Formula	Case	Functional	Remark	Result
fragmentation of an isolated MnI(CO) molecule into MnI⁻ and CO upon electron attachment	-	r2SCAN-D4//ωB97X-D3(BJ)	not checked against measurements	thermochemical threshold at 0 K -0.27 eV
hcp Ru(0001) / Lu-terminated C15 Al2Lu(111) junction	listed from the bottom up, matched at 4:1 surface cells, strained by up to 0.4%, close-packed rows parallel	r²SCAN	this method missed its lab check; an idealized interface	adhesion work of Al₂Lu atop Ru 4.26 J m⁻²
the reaction NO* → N* + O* on Co/Si-terminated CoSi(100)	-	r2SCAN+rVV10//rev-vdW-DF2	the same calculation in rev-vdW-DF2 missed its lab check; the energy of spin polarization is rev-vdW-DF2's; the slab's lower magnetic state isn't used	activation energy from the adsorbed reactant 0.88 eV
α-quartz SiO₂	interstitial copper atom complexed with a substitutional nitrogen impurity at the oxygen site, charge +1, spin 1/2, about C1 symmetry, nucleus: O with 2 Si at 1.63 to 1.67 Å and 1 Cu at 2.31 Å, 2.31 Å from the atom with the most spin	r2SCAN on HSE06 geometries	in a test radical the isotropic part was over 25% off the all-electron value	isotropic hyperfine interaction with the oxygen-17 nucleus -28.9 MHz; axial component of the ¹⁷O hyperfine tensor, (A∥ − A_iso)/2 -8.13 MHz
vapor-phase ligand metathesis of MoF₆ with SiH₂Cl₂ giving MoHF₅ and SiHCl₂F	-	transition-state theory with Eckart tunneling on PW6B95-D3(BJ)//ωB97X-D3(BJ)	not checked against measurements	log10 of the high-pressure-limit rate constant (cm³ molecule⁻¹ s⁻¹) at 100 °C -25.5; log10 of the high-pressure-limit rate constant (cm³ molecule⁻¹ s⁻¹) at 200 °C -23.3; log10 of the high-pressure-limit rate constant (cm³ molecule⁻¹ s⁻¹) at 300 °C -21.8; log10 of the high-pressure-limit rate constant (cm³ molecule⁻¹ s⁻¹) at 400 °C -20.7
zinc- and zirconium-codoped wurtzite Al₀.₇₅Sc₀.₂₅N, with 2.08% and 2.08% of cation sites occupied, respectively	stress-free, one quasi-random Al34Sc12ZrZnN48 cell, single domain	r2SCAN+rVV10	not checked against measurements	second-order elastic constant C11 323 GPa; second-order elastic constant C12 148 GPa; second-order elastic constant C13 130 GPa; second-order elastic constant C33 246 GPa; second-order elastic constant C44 102 GPa
monoclinic (P21/c) ZrO2 with Be on 6.25% of the cation sites and compensating vacancies on 3.12% of the O sites	stress-free, one quasi-random Zr30Be2O62 cell	GGA-PBEsol	not checked against measurements	ΔE vs. Pca2_1 -58.6 meV per formula unit
otherwise H-terminated Ge(110)	band of the symmetric Si-H stretch of SiH3 bonded to Ge (one mode per cell) at the reacting site before the step SiH3* → SiH* + H2(g) (at two bonded surface atoms (Ge-SiH3 and Ge-H)), 1.4 nm² cell	r2SCAN+rVV10	-	mean bond distance of the stretching bonds 1.486 Å; longitudinal interatomic force constant (Cartesian IFC) of the bond 16.6 eV/Å²
a shorted capacitor of polar (Pca21) HfO2 (001) between Si-ended MoSi2(001) electrodes	8 cation planes thick, tetragonal MoSi2 strained to fit the film, abrupt single-domain model, polarization counted from cubic fluorite, at the interface that the polarization points away from	r2SCAN+rVV10	not checked against measurements	interface distance d from the film's terminal cations to the electrode's first atomic layer 2.71 Å; electrode rumpling (first atomic layer) 0.32 Å; QTAIM charge per unit area on the closer half of the electrode 4.65 e/nm²; avg. Bader charge, outermost film O -1.50 e; maximum height of the film's O atoms above its outermost cation plane 1.72 Å
•Si≡Si_2O defect in the near-interface region of HfO₂/SiO₂ on (001)-oriented Si (structural model 2)	0.6 Å into the Si from interface 1, the upper (001) face of Si against SiO2	HISS	one site in one model; the same calculation in HSE06 failed its lab check	defect effective U parameter centered on charge state 0 1.09 eV
low-density amorphous structure of InGaZnO₄ at 5.24 grams per cubic centimetre	O atom (neighbours Ga at 1.83 Å (which has 4 O), In at 2.05 Å (5 O), In at 2.18 Å (6 O)), defect-free, quenched sample 4, 1 eV broadening, energy scale calibrated to ZnO's measured peak	r2SCAN with a full core hole	not checked against measurements; a learned potential made the glass	O K-edge absorption cross section at the 1st of 4 peaks 0.86 Mb; O K-edge XANES peak height (absolute cross section, 2nd of 4 peaks) 1.01 Mb; O K-edge XANES peak cross-section (peak 3 of 4) 0.79 Mb; photoabsorption cross-section σ at O K-edge peak 4 of 4 0.34 Mb
the second intermediate in the aqueous cleavage of the Si-C bond of Si(CH3)2(OH)-CH3 (a cluster model of a low-k organosilicate) by acid hydrolysis with H3O⁺	3 further explicit waters, etchant at 1 mol/L, dissociative path; at this point: with the bond broken and nothing in its place	ωB97M-V/SMD//B3LYP-D4	-	net atomic charge of the silicon centre from intrinsic atomic orbitals 1.70 e; partial charge on the leaving carbon from intrinsic atomic orbital analysis -0.67 e
gas-phase reaction TaCl4(OEt) → TaCl4 + OEt	-	ωB97M-V//PBE0-D3(BJ)	not checked against measurements; unsure, as CCSD(T) disagrees	bond dissociation enthalpy, ΔH_298 379.0 kJ mol⁻¹; ΔG (298 K, 1 bar) 324 kJ mol⁻¹; ΔG (500 K, 1 bar) 285 kJ mol⁻¹; ΔG (700 K, 1 bar) 246 kJ mol⁻¹
Ru(C6H6)(chd) adsorbed on Ru(10-11)	chd: 1,3-cyclohexadiene	RPBE//rev-vdW-DF2	the same calculation in rev-vdW-DF2 missed its lab check	adsorption energy ΔE_ads (exothermic negative) -0.14 eV; E_f [reference phases: Ru(s), CH₄(g), H₂(g)] 15.19 eV
a-Al₂O₃ slab with 7.2 surface OH per nm²	MoO2Cl2 adsorbed on a full inhibitor layer of ethanethiol (bound by EtSH + OH* → C2H5S* + H2O; 4.5 per nm²), less one molecule per cell,, 1.11 nm² cell	transition-state theory on rev-vdW-DF2//r2SCAN+rVV10	not checked against measurements; one patch of a glass that a learned potential made; the slab has a lower form; with estimated vibrations	activation energy for molecular desorption from the Arrhenius equation at 400 °C 0.97 eV; base-10 logarithm of the rate constant for desorption of the intact molecule in s⁻¹ at 250 °C 8.8; base-10 logarithm of the rate constant for desorption of the intact molecule in s⁻¹ at 400 °C 10.9; base-10 logarithm of the rate constant for desorption of the intact molecule in s⁻¹ at 550 °C 12.2
bare Mo(110) surface	reaction Mo(MeCp)(CO)2(NO) → O* + C8H7MoNO2* (Mo(MeCp)(CO)2(NO) = dicarbonyl(methylcyclopentadienyl)(nitrosyl)molybdenum) at a full inhibitor layer of (dimethylamino)trimethylsilane (bound by SiMe3(NMe2) → SiC5H14N* + ½ H2; 2.0 per nm²), less one molecule per cell,, 1.54 nm² cell	r2SCAN+rVV10	not checked against measurements; an unconfirmed saddle	energy of the transition state with respect to the separated reactants -6.84 eV; activation barrier from the adsorbed state 0.04 eV; inhibitor-induced shift in transition-state energy (inhibited minus uninhibited surface, each at its best site) -0.06 eV